DFT results

formula & case & theory & Ge 4p contribution to the orbital occupied by the extra electron at the optimized anion geometry [%] & F 2p contribution to the orbital occupied by the extra electron at the optimized anion geometry [%] & root-mean-square radius of the excess electron's orbital at the optimized anion geometry [Å] \\
\hline
gaseous GeF(hmds) & name: (bis(trimethylsilyl)amido)fluorogermanium & ωB97M-V//ωB97X-D3(BJ) & 87 & 4 & 2.0 \\